Calculated properties

| Crystal | Space group | Case | Method | Remark | Result |
|---|---|---|---|---|---|
| CdO | No. 186 | holes | HSE06 with spin–orbit coupling | - | thermoelectric power at 900 K and a carrier density of 1e+18 cm⁻³ 613 uV/K; thermoelectric power at 900 K and a carrier density of 1e+19 cm⁻³ 590 uV/K; thermoelectric power at 900 K and a carrier density of 1e+20 cm⁻³ 395 uV/K; thermoelectric power at 900 K and a carrier density of 1e+21 cm⁻³ 207 uV/K |
| AuSc₄N₃ | No. 194 | - | DFT-r2SCAN | - | principal component of the electric field gradient at the gold site -21.9 ×10²¹ V/m²; EFG asymmetry parameter η at the Au site 0.00; size of the Au NMR quadrupolar coupling CQ 289 MHz; Au NQR frequency ν_NQR (highest line) 145 MHz |
| HgGa₂TeS₃ | No. 1 | - | r2SCAN+rVV10 | - | principal component of the electric field gradient at the mercury site -11.5 ×10²¹ V/m²; EFG asymmetry parameter η at the Hg site 0.57; size of the Hg NMR quadrupolar coupling CQ 108 MHz; Hg NQR frequency ν_NQR (highest line) 56.8 MHz |
| ZnGa₄As₄S | No. 160 | - | DFT-r2SCAN | - | root mean square atomic displacement (S, ∥ c, 298 K) 0.086 angstrom; root mean square atomic displacement (S, ⊥ c, 298 K) 0.093 angstrom |
| LaMgAg | No. 189 | - | DFT-r2SCAN | - | CIE a* 0.00 |
| O1-NiO2 | P-3m1 | - | r2SCAN+U+rVV10 and r2SCAN+U | - | electron effective mass including polaronic renormalisation 0.97 m0; polaron mass for holes 3.3 m0 |
| K2NiF4-type Ba₂SnO₄ | - | Gd_Ba, at the allowed chemical potentials that minimize its formation energy | r2SCAN with HSE06 band edges | - | formation energy ΔEf with the Fermi level at the center of the bandgap 0.60 eV |
| Bi3AsTe6 | R3m | - | r2SCAN with spin–orbit coupling | The undoped crystal's own electrons and holes change the coefficient by 10 μV/K or more up to 10¹⁹ per cm³ at 300 K, up to 10²⁰ at 600 K and up to 10²⁰ at 900 K, and the second set's often at heavier doping and lower temperature too. Those values, of which some even have their sign reversed, hang on the gap, and on giving electrons and holes the same relaxation time. r2SCAN usually makes a gap too narrow. HSE06 gives these bands a gap of 0.07 eV | intrinsic a-axis thermopower at room temperature 28 uV/K; intrinsic a-axis thermopower at 600 K -14 uV/K; intrinsic a-axis thermopower at 900 K -29 uV/K; intrinsic Seebeck coefficient along the c axis at 600 K 183 uV/K; intrinsic Seebeck coefficient along the c axis at 900 K 138 uV/K |